FGa$_{3}$O$_{4}$ in C2/m; rev-vdW-DF2; mean atomic volume 10.9 A^3/atom
KNbTe2 in P63/mmc, (10-11) surface; r2SCAN+rVV10; surface energy σ 0.52 J/m²
COSc$_{2}$ in I4$_{1}$/amd; RPBE (remark: +0.13 eV on another face); RPBE adsorption energy difference E$_{ads}$(H) − E$_{ads}$(O) -0.08 eV
Ba5Hg3O in I4/mcm; r2SCAN+rVV10; theoretical density 6.51 g/cm³; energy relative to competing phases 45 meV atom⁻¹; cohesive energy per atom 2.80 eV per atom; total density of states (TDOS) at E$_{F}$ 0.56 per eV per atom